DFT results

Within r2SCANh, LiNbRuGe (F-43m) is found to have a computed band gap Eg of 1.1 eV.
Within HSE06, TiW2Al6 (C222) (at 12 GPa) is found to have a computed band gap Eg of 0.0 eV.
SrAg2Sn3 (P6/mmm) (constrained to the SrAg2Al3 lattice) was studied in MS0, where its computed band gap Eg equals 0.0 eV.
Lu2Pt5Si2 (P4/mmm) was studied in HSEsol, where its computed band gap Eg equals 0.0 eV.
HfGeO4 (Cmmm) was studied in HSE06@PBE, where its computed band gap Eg equals 3.4 eV.
La2YScO6 (P21/c) ((001) biaxial strain, ε = +0.8%) was studied in HSE06, where its computed band gap Eg equals 6.1 eV.
Within PBEsol, RbTlSc2Se4 (P-6m2) is found to have a computed band gap Eg of 0.9 eV.
C7H5P (Pc) (at 1 GPa) was studied in HISS, where its computed band gap Eg equals 3.7 eV.
Mg2RuIn (P63/mmc) was studied in HSE06, where its computed band gap Eg equals 0.0 eV.
Ti2SnPtSe8 (P2/m) was studied in rev-vdW-DF2, where its computed band gap Eg equals 0.0 eV.
Mg2ZnS2Te (Cmc21) was studied in CAM-B3LYP, where its computed band gap Eg equals 6.2 eV.
Pd9SnPb2 (P-3m1) was studied in PBEsol, where its computed band gap Eg equals 0.0 eV.
Within r2SCAN, KAuCl4 (P21/c) (+1.6% uniaxial deformation along [010]) is found to have a computed band gap Eg of 1.7 eV.
Within r2SCAN, C4H7BrINTe2 (Cc) (+2% uniaxial deformation along [001]) is found to have a computed band gap Eg of 1.9 eV.
Within r2SCAN, Sr4GaSi3 (Pmm2) (+0.5% uniaxial strain along [001]) is found to have a computed band gap Eg of 0.0 eV.
Within PBEsol+D3(BJ), C3Se2 (Cmce) is found to have a computed band gap Eg of 1.4 eV.
CaTiBr6 (R-3) was studied in LC-ωPBE, where its computed band gap Eg equals 7.3 eV.
Within r2SCANh, Al3BAs3Sb (Amm2) is found to have a computed band gap Eg of 1.5 eV.
PdAgBr6 (C2/m) ((001) biaxial strain, ε = +1%) was studied in PBEsol+DMFT, where its computed band gap Eg equals 0.0 eV.
C6H12N2O8 (P-1) was studied in rev-vdW-DF2, where its computed band gap Eg equals 3.6 eV.
Within HSE06, ordered LiVSe1.5S0.5 (P3m1) (constrained to the Li2Nb2Se3S lattice) is found to have a computed band gap Eg of 0.2 eV.
Within HSE06, Ni2SiO4 (Fd-3m) (-0.5% uniaxial strain along [111]) (remark: doubtful: two programs disagree under PBEsol) is found to have a computed band gap Eg of 4.6 eV.
Within vdW-DF3-opt1, GaAl5P5As (P3m1) ((0001) biaxial strain, ε = -3.6%) is found to have a computed band gap Eg of 0.7 eV.
BaPd (Pnma) (constrained to the BaAu lattice) was studied in TM, where its computed band gap Eg equals 0.0 eV.
Within HSE06+D3, Hf2TiSe6 (C2/m) (+1% strain along [010], no Poisson relaxation) is found to have a computed band gap Eg of 0.7 eV.
Ga2SnTe (I-42d) (+3% strain along [100], no Poisson relaxation) was studied in LDA, where its computed band gap Eg equals 0.0 eV.
Within HSE06, IrPtNi3Al5 (P4mm) ((001) biaxial strain, ε = +2.4%) is found to have a computed band gap Eg of 0.0 eV.
Zr3VCN3 (P4/mmm) was studied in MS-PBEl (remark: not the ground state), where its computed band gap Eg equals 0.0 eV.
W2S3I2Br2 (P1) was studied in LDA, where its computed band gap Eg equals 0.0 eV.
Within HISS, ScRu2 (Fd-3m) is found to have a computed band gap Eg of 0.0 eV. In experiments on ScRu2 (C14, P63/mmc), the band gap is 0 eV (a metal, no gap).
Within HSE06, ordered Ag2Sn0.5Si0.5STe2 (Cm) (+2.4% uniaxial deformation along [010]) is found to have a computed band gap Eg of 0.9 eV.
CsRb2CdF5 (Immm) was studied in r2SCAN, where its computed band gap Eg equals 5.0 eV.